With LAK on r2SCAN geometries, we obtain for an O atom (bonded to 1 In, 1 Ga and 2 Zn; 3.84 Å from the defect) at an O vacancy (charge +2; the missing O was bonded to 2 In, 1 Ga and 1 Zn; nearest metals Zn at 2.2 Å, In at 2.3 Å, In at 2.3 Å, Ga at 2.9 Å and Ga at 3.2 Å) in a-In–Ga–Zn–O with cation ratio In:Ga:Zn = 1:3:2 (remark: such values missed their lab check; a learned potential made the glass) an electric quadrupole coupling constant C_Q of the O-17 nucleus of -2.58 MHz.

Calculations on Ru on Zr's site in monoclinic ZrO2 (P21/c) (charge +1, spin 3/2, about C1 symmetry, nucleus: Ru with 6 O at 1.87 to 2.06 Å, part of the defect and with the most spin) with r2SCAN on HSE06 geometries (remark: transition-metal guests' couplings missed their lab check; the orbital term is left out, and may be large) yield an isotropic HFCC of ¹⁰¹Ru of 64.5 MHz and an axial component b of the ¹⁰¹Ru hyperfine tensor (A∥ = A_iso + 2b) of -1.82 MHz.

With one-shot HSE06 on r2SCAN+rVV10 orbitals and geometries, we obtain for a free-standing (010) slab of polar orthorhombic (Pca21) HfO2 with 6 cation layers (polar axis c, 2×1 cell, bare, doped with 1 La for Hf and 1 interstitial H per 53 Å² cell, dopants in the second cation layer at the face with the higher vacuum level before doping) (remark: the same calculation in r2SCAN+rVV10 missed its lab check) an energy of segregation from the slab's innermost layers (negative when energetically favourable) of -0.728 eV per La.

With TASK on r2SCAN+rVV10 geometries, we obtain for a shorted capacitor of polar (Pca21) ZrO2 (001) between Au(111) electrodes (8 cation planes thick, fcc Au strained to fit the film, abrupt single-domain model, polarization counted from cubic fluorite) (remark: the same calculation in r2SCAN+rVV10 missed its lab check; an electrode reconstructed; includes any change in the interface's bonding) a ΔφBn on switching P from pointing toward the electrode to pointing away from it of -0.18 eV.

With transition-state theory on r2SCAN on r2SCAN+rVV10 geometries, we obtain for one NO molecule in amorphous TiSi2O6 (remark: not checked against measurements; a learned potential made the glass; the search can miss sites where the gas takes an electron or reacts; may hold only below about 10^5 Pa; uncertain by an order of magnitude or more; a real film may be far more permeable; in some cells the top is approximate, as no saddle converged) a common logarithm of the infinite-dilution permeability in mol m⁻¹ s⁻¹ Pa⁻¹ at T = 25 °C (median of 5 supercells) of -32.9.

Calculations on the reaction Y-O + NH3 → Y-NH2 + H-O of one molecule with one Y-O bond in a-Y2Si2O7 (at one 2.26 Å bond picked for a low transition state and for a low product, with the attacked Y bonded to 8 O, and the leaving O to 1 Si and 2 Y at angles of 98° and 141° to the bond, at the transition state) with r2SCAN+rVV10 (remark: a learned potential made the glass; other bonds change too; the attacked bond doesn't fully break) yield a partial charge of the attacked yttrium from Bader analysis of 2.29 e, a partial charge (Bader) on the leaving O of -1.49 e, a Bader charge of the nitrogen from the molecule of -1.51 e and a Bader charge of the transferred hydrogen of 0.63 e.

With r2SCAN, we obtain for oxygen interstitial near the heterointerface of an amorphous HfO2 film on amorphous In3GaZn2O8 (5.1 Å past interface 1 into the amorphous HfO2, for q = 0 bound to 2 Hf + 1 O, for q = -2 bound to 3 Hf, EF at the a-In3GaZn2O8 valence-band edge, reference O2 molecules) (remark: one site in one model; includes a wider rearrangement of the stack; not checked against measurements) a ΔEf, charge state -1 of 0.80 eV.

With LDA on rescaled PBEsol geometries, we obtain for the [0-11]-oriented step edge, as found on vicinal surfaces inclined toward (100), on the (211) face of W (Im-3m) (obtained from the unreconstructed stepped (833) surface with single-layer steps and 10.0 Å terraces) (remark: the same calculation in r2SCAN+rVV10 missed its lab check; depends on the convention for the terraces' area, here their perpendicular projection) a formation energy per step-edge period of 659 meV and a step line energy of 148.4 meV/Å.

Calculations on the complex formed by O-site C and Al-site Ga in α-Al2O3 (R-3c) (charge 0, C1 symmetry, atom: the defect's C, with 1 Ga and 3 Al as neighbours) with r2SCAN yield an on-site IFC along the stiffest principal axis (rest of the lattice fixed) of 31.5 eV/Å², a self-force constant along the middle principal axis with the rest of the lattice frozen of 16.2 eV/Å² and a lowest eigenvalue of the single-atom Hessian (all other atoms frozen) of 6.68 eV/Å².

Calculations on Co on Si's site in 3C-SiC (F-43m) (3C polytype, charge 0, spin 1/2, about Cs symmetry, nucleus: C with 3 Si at 1.87 to 1.90 Å and 1 Co at 1.93 Å, 1.93 Å from the atom with the most spin, mean of 2 alike) with r2SCAN on HSE06 geometries yield a spin density integrated over the atom's Voronoi cell of -0.025 electrons.

Calculations on the complex formed by an O vacancy and a Sc vacancy in cubic Sc2O3 (charge -3, on the Sc site with 6 O at 2.12 Å, atom: O with 3 Sc at 1.97 to 2.08 Å, 2.4 Å from the defect) with HSE06 ΔSCF on r2SCAN geometries (remark: such values missed their lab check) yield an O 1s core-level shift relative to the perfect crystal of -1.50 eV.

With r2SCAN, we obtain for Pt on Os's site at the I2 stacking fault on (0001) in Os (P63/mmc) (remark: this method missed its lab check; the reference site may not be converged) a change in fault energy per 1% of sites, estimated for a dilute random solid solution of -23.5 mJ/m².

Calculations on CoCp2 adsorbed on Co(0001) with RPBE//rev-vdW-DF2 (remark: the same calculation in rev-vdW-DF2 missed its lab check) yield a chemisorption or physisorption energy (negative if bound) of -0.11 eV.

With HSE06, we obtain for the complex formed by O-site N and O-site N in C-type Y2O3 (charge +3, spin 1/2, about C1 symmetry, nucleus: N with 1 N at 1.18 Å and 3 Y at 2.42 to 2.95 Å, part of the defect and with the most spin) a principal component of A(¹⁴N) with the smallest absolute value of -15.0 MHz, a ¹⁴N HFC principal value Aii (second largest in magnitude) of -15.7 MHz, a largest-magnitude principal value of the ¹⁴N hyperfine tensor of 56.5 MHz and a core contribution to A_iso(¹⁴N) of -23.0 MHz.

With transition-state theory on PBEsol with r2SCAN+rVV10's prefactor, we obtain for a single Zn adatom on Cu(111) (remark: the same calculation in r2SCAN+rVV10 missed its lab check on barriers; only a scale, as the barrier is under 3 kT) a hopping rate per path in the easiest direction at 25 °C of 1.9e+11 s⁻¹, a hopping rate per path in the easiest direction at 100 °C of 2.9e+11 s⁻¹, a hopping rate per path in the easiest direction at 250 °C of 4.7e+11 s⁻¹ and a hopping rate per path in the easiest direction at 400 °C of 6.2e+11 s⁻¹.

With r2SCAN, we obtain for the Mg atom occupying one Sc site at a Σ11 (113)/[1-10] symmetric tilt grain boundary in Cu3Au-type Al3Sc (energetically preferred site, 1.11 nm² of boundary area per solute atom) a smallest Mg-Al spacing around the Mg solute of 2.82 angstrom, a smallest Mg-Sc spacing around the Mg solute of 2.88 angstrom, a Bader charge of the magnesium solute of 1.50 e and a Voronoi volume of the Mg solute of 18.1 Å^3.

With LDA on PBEsol geometries, we obtain for zinc atoms randomly occupying ruthenium lattice sites in RuAl (Pm-3m) (Ru-site fraction 24%, overall site fraction 11.8/100) a N(EF) of 0.30 states/(eV atom).

With transition-state theory on RPBE with r2SCAN+rVV10's prefactor, we obtain for a single Zr adatom at an A step (with a square microfacet) of Al(111) (remark: the same calculation in r2SCAN+rVV10 missed its lab check on barriers; the adatom is metastable, as it's lower once it enters or rearranges the surface; the prefactor is assumed, and may be tenfold off; only a scale, as the barrier is under 3 kT) a step-edge exchange rate per path for adatom descent at 250 °C of 1.2e+11 s⁻¹ and a step-edge exchange rate per path for adatom descent at 400 °C of 2.2e+11 s⁻¹.

Calculations on a regular C-C bond with added F near the interface of SiO2 on the polar faces of 4H-SiC (model 4) (1.1 Å into the 4H-SiC from interface 1, the Si face, (0001), of 4H-SiC against SiO2) with r2SCAN (remark: one site in one model; the passivant doesn't stay bonded at the defect; the defect moves or rebonds away from this site; its depth differs with its charge; not checked against measurements) yield an E_bind of F (isolated-atom reference, positive = stable against loss of the atom), same charge 0 with and without the atom of 2.20 eV.

With DD-RSH-CAM, we obtain for Sn-site Ru in inverse spinel Zn2SnO4 (P4_122) a lower limit of the stable charge states of -1 e.

Calculations on an O atom (bonded to 1 In and 2 Ga; 3.55 Å from the defect) at an O vacancy (charge +2; the missing O was bonded to 1 In and 2 Ga; nearest metals Ga at 2.1 Å, Ga at 2.2 Å, In at 2.8 Å, In at 3.4 Å and In at 3.5 Å) in a-In–Ga–Zn–O with cation ratio In:Ga:Zn = 3:1:1 with r2SCAN (remark: such values missed their lab check; a learned potential made the glass) yield an electric quadrupole coupling constant C_Q of the O-17 nucleus of 5.39 MHz and a quadrupolar asymmetry of 0.42.

Calculations on the surface reaction N2O_ads → NO_ads + N_ads on Mo(110) with 8.9 × 10¹⁴ cm⁻² of preadsorbed Cl (surface cell area 1.12 nm²) with rev-vdW-DF2 (remark: this method missed its lab check on clean surfaces' barriers; the layer rearranges into a higher form than its reference, and a lower one may exist; the clean surface's value is doubtful) yield a coverage-induced shift of the transition-state energy from its clean-surface value, both relative to the gas phase of 1.82 eV.

With LAK on r2SCAN geometries, we obtain for bulk CdTe (F-43m) in which 6.25% of the tellurium sites are occupied by nitrogen (impurity density 9.0×10²⁰ cm⁻³) (ordered neutral dopants, r2SCAN+rVV10 lattice parameters of the pristine host, spin-orbit coupling neglected) (remark: not checked against measurements) a change in energy on doping of the lowest level arising from the conduction band edge splitting of -0.380 eV, an unfolded spectral weight of the lowest component of the split conduction band minimum of 84 %, an energy shift on doping of the second-lowest component of the split conduction band minimum of 1.483 eV and a spectral weight of the second-lowest level of the split conduction band edge of 11 %.

Calculations on AlH2(dmap) adsorbed on Al/Cu-terminated θ-CuAl2(101) (dmap: 1-dimethylamino-2-propoxide) with rev-vdW-DF2 (remark: a bond is so stretched that an adsorbate may be little more than its pieces) yield a change in zero-point energy upon adsorption of 0 eV, a sum of net atomic Bader charges over the adsorbate of -0.16 e, a change in work function due to adsorption of one adsorbate per 1.41 nm² of -1.50 eV and a highest harmonic vibrational frequency of the adsorbate of 3045 1/cm.

Calculations on the aqueous conversion of [Co(C3H2O4)2(H2O)2]⁻ (octahedral, singlet, ligand bound by 4 carboxyl O) to [Co(C3H2O4)2(H2O)2]⁻ (octahedral, quintet, ligand bound by 4 carboxyl O) (ligand, in any protonation state: malonate) with LC-ωPBE-D3(BJ)/SMD//B3LYP-D4 with no outer waters (remark: not checked against measurements) yield a ΔG° at 25 °C of 53.3 kJ mol⁻¹.

Calculations on Nb_4 cluster on the clean ZrN(100) surface (lowest-energy structure found, unreacted with the surface) with PBEsol (remark: the same calculation in r2SCAN+rVV10 missed its lab check; the program warned about an electronic state) yield a per-atom atomisation energy of the adsorbed cluster into gas-phase atoms, leaving the clean slab of 6.32 eV.

Calculations on the complex formed by O-site F and Hf-site La in m-HfO2 (most stable geometry for each charge state) with DD-r2SCAN (remark: the supercell may bias an open shell's anisotropy; not checked against measurements) yield a lowest diagonal component of the elastic dipole tensor in its principal axes, for charge state +1 and a Fermi level at the valence band edge (positive if it swells the crystal) of 10.0 eV, an elastic dipole tensor, middle principal component, q = +1, EF at VBM, positive if the defect expands the lattice of 19.3 eV and a highest elastic dipole principal value for the defect with charge +1, Fermi level at the top of the valence band (expansion positive) of 27.6 eV.

With HISS + one-dimensional multiphonon theory with HSE06 coupling, we obtain for the complex formed by substitutional Ga and a Ni interstitial in Si-I (overall spin moment 1 μB when the defect charge is 0, 0 μB when it is -1) (remark: other routes probably dominate; depends on where the coupling is taken; such values missed their lab check badly, and real capture can be far faster) a direct nonradiative multiphonon electron capture cross section at T = 300 K, initial charge state 0 of 2.4e-19 cm².

Calculations on a bilayer of ZrSSe (Se-Zr-S from the bottom) on ZrS2 in AbC AcB stacking (sites lettered from the bottom, anions in capitals, strained to a common lattice) with rev-vdW-DF2 with spin-orbit coupling (remark: not checked against measurements) yield a calculated VBM–CBM gap of 0.44 eV.

Calculations on an O vacancy in the near-interface region of SiO2 on polar-face Al0.25Ga0.75N (amorphous SiO2 on Al0.25Ga0.75N(0001) (metal polarity), interface 1, 1.0 Å into the SiO2) with HISS (remark: one site in one model; a metastable level in HSE06; the same calculation in HSE06 missed its lab check) yield a (+1/0) charge transition level above the VBM of Al0.25Ga0.75N of 2.35 eV.

Calculations on a short-circuited Ru(0001)/Hf0.5Zr0.5O2(111)/Ru(0001) capacitor with a polar Pca2_1 film (6 cation planes thick, ordered alloy, hcp Ru strained to fit the film, abrupt single-domain model, polarization counted from cubic fluorite, with Mo in place of all the outermost cations and 1 O added for each outermost cation at its top interface, at the bottom electrode) with r2SCAN+rVV10 (remark: this method missed its lab check; rough, as the potential in the film isn't linear; includes any change in the interface's bonding) yield a ΔφBn on switching P from pointing toward the electrode to pointing away from it of -0.11 eV and an effective screening length λ of -0.014 angstrom.

Calculations on the reaction Ru(Me-amd)2(CO)2* → Ru(CH3NC(CH3)NCH2)(Me-amd)(CO)2* + H* on Ru(10-15) precovered with 5.9 Si per nm² (1.69 nm² cell, Me-amd: N,N'-dimethylacetamidinate) with optB88-vdW//rev-vdW-DF2 (remark: the same calculation in rev-vdW-DF2 missed its lab check on clean surfaces' barriers) yield a transition-state energy relative to the gas-phase reactant of -1.75 eV.